DFT results

At the HSE06 hybrid DFT level, Al2Si2TeSe (space group P2/m) shows a calculated smallest valence-to-conduction band gap at the same k-point of 1.838 eV. According to r2SCAN meta-GGA, TaAu5 (space group P-62m) has a formation energy per atom of -0.03 eV per atom. Experiment gives Se (P3121) at ambient pressure a band gap of 1.8 eV (0 K). According to HSE06+D3(BJ), Se (space group No. 67) (at 4.5 gigapascals) (remark: doubtful: the cell's symmetry or starting geometry may have kept it from a lower structure) has a calculated electronic band gap of 0.00 eV. According to vdW-DF2, LaPdCuLi (space group No. 160) (shear strain of +3.6% between the [112̄0] and [11̄00] directions) has a DOS within ~0.2 eV of EF of 0.494 states/eV per atom and a ⟨vF⟩ of 4.298 10⁵ m/s.